Compound & Space group & Case & Functional & Result \\
\hline
B20 manganese monogermanide & - & +1.5% biaxial strain parallel to (001) & PBEsol & volume 13.1 Å³/atom \\
WMoS$_{4}$ & P$\bar{6}$m2, hexagonal & +1% strain applied along the [11$\bar{2}$0] axis & rev-vdW-DF2 & energy relative to the unstrained cell 1.096 meV/atom; uniaxial stress, positive in tension 2.090 GPa \\